Calculated properties

According to PBEsol on HSE06 geometries, Ag at the Al position in wurtzite AlN (charge +1, spin 3/2, about C3v symmetry, nucleus: Al with 4 N at 1.88 to 1.89 Å, 3.14 Å from the atom with the most spin, mean of 3 alike) (remark: the isotropic part lacks core polarization) has an a_iso(²⁷Al) of -2.84 MHz and an axial part b of the aluminum-27 hyperfine interaction (A∥ = A_iso + 2b) of 0.48 MHz. At the r2SCAN on HSE06 geometries level, Y at the Al position paired with Cl at the O position in alpha-Al₂O₃ in R-3c, rhombohedral (charge +2, spin 1/2, about C1 symmetry, nucleus: Al with 6 O at 1.84 to 1.98 Å, 1.87 Å from the atom with the most spin) (remark: the isotropic part lacks core polarization) shows an a_iso(²⁷Al) of -15.5 MHz and an axial part b of the aluminum-27 hyperfine interaction (A∥ = A_iso + 2b) of 0.66 MHz.